DFT results

## Ge2 Si1 Sn1 (I-42d)
r2SCAN results
crystal density: 4.92 g/cm^3
energy relative to the most stable decomposition products: 38 meV/atom
E_coh: 3.88 eV atom⁻¹

## Ca12Hf5GeO24 (P-1)
r2SCAN results
crystal density: 5.62 g/cm^3
energy relative to the most stable decomposition products: 30 meV/atom
E_coh: 6.45 eV atom⁻¹

## Cr1 O3 V1 (R-3)
r2SCAN+U results
crystal density: 5.05 g/cm^3
energy relative to the most stable decomposition products: 1 meV/atom

## K2 Se4 Si1 Zn1 (I-42m)
r2SCAN results
crystal density: 3.90 g/cm^3
energy relative to the most stable decomposition products: 19 meV/atom
E_coh: 3.29 eV atom⁻¹

## Ga3 Pt1 Sr2 (P-6m2)
r2SCAN results
crystal density: 6.40 g/cm^3
energy relative to the most stable decomposition products: 21 meV/atom
E_coh: 3.70 eV atom⁻¹
density of states at the Fermi level: 0.59 per eV per atom

## Hg5 N7 Zr11 (R3m)
r2SCAN results
crystal density: 9.43 g/cm^3
energy relative to the most stable decomposition products: 35 meV/atom
E_coh: 5.55 eV atom⁻¹
density of states at the Fermi level: 0.39 per eV per atom

## C3 In2 S6 Zr6 (P-31m)
r2SCAN results
crystal density: 5.12 g/cm^3
E_coh: 5.97 eV atom⁻¹
density of states at the Fermi level: 0.184 per eV per atom

## Ca2CdO3 (Cmcm)
r2SCAN results
crystal density: 4.17 g/cm^3
energy relative to the most stable decomposition products: 87 meV/atom
E_coh: 4.78 eV atom⁻¹